optB88-vdW gives Nb1 O8 Ta2 Ti1 in Pmm2, No. 25 (remark: doubtful: it relaxed to a cell whose proportions differ from the given one's by over 8%) a ΔH_f of -2.9 eV/atom.
PBEsol gives Bi replacing Sn (BiSn) (site 2 of 4) in Au6 Cu1 In1 Sn8 in P-3m1, No. 164 (1 in 24) (remark: doubtful) a density of states within about 0.4 eV of the Fermi energy of 0.364 states/eV per atom.
r2SCAN+D3(BJ)-ATM predicts that As substituting for Si in CeMo2CSi2 in P4/mmm (1 in 8) has a density of states within about 0.4 eV of the Fermi energy of 1.221 states/eV per atom.
r²SCAN gives Cd1 Ge1 K2 O4(100) surface in I-4, No. 82 (14.7 Å film) a surface energy γ of 0.6 J/m^2.
vdW-DF-cx predicts that OsO2Cl2 in Fmmm (remark: doubtful: the average over energy may be far from the value at the Fermi level itself, and can even change the other way) has a density of states within about 0.4 eV of the Fermi energy of 0.652 states/eV per atom.
SOGGA gives La3CSb in Pm-3m a bulk modulus of 70 GPa.
HSE06 gives the (100) surface of MgPt2Ni in I4/mmm (5.9 Å film) an electron work function of 4.5 eV.
PBEsol predicts that Zr substituting for Ca in CaMgLa2 in P4/mmm (1 in 8) has a substitution energy E_sub of 0.8 eV.
PBEsol gives a neutral Se vacancy (site 2 of 6) in a sheet of SnPt3S2Se6 (36-atom cell) a computed maximum bandgap in the neighbourhood of the Fermi energy of 0.542 eV and a computed gap between the highest occupied and lowest unoccupied levels of 0.542 eV.
OFR2 gives Hf5 Ru6 Sn1 in Immm, No. 71 a density of states within about 0.4 eV of the Fermi energy of 0.191 states/eV per atom.
PBEsol gives a slab cut parallel to the (0001) plane of Hf1 Pd3 (about 12 Å thick, with Ag for the outermost Pd) an electron work function of 4.8 eV.
r2SCAN+D3(BJ)-ATM gives a neutral H interstitial defect (H_i) in Ba1 La2 Pt1 in R-3m, No. 166 (28-atom cell, from the pure elements) a formation energy E_f of -1.0 eV.